Calculated properties

Formula & System & Functional & Remark & Energy of the crystal that it was cut from relative to the bulk monoclinic (P21/c) phase [meV per cation] \\
\hline
vacuum-separated Hf0.5Zr0.5O2 (010) slab containing 2 cation planes and constructed from the non-centrosymmetric orthorhombic structure (space group Pca2_1) & polar axis c, Hf and Zr in alternate planes, with 2 × (O replaced by 2 F) on each face per 27 Å² cell & r2SCAN+rVV10 & not checked against measurements & 38.7 \\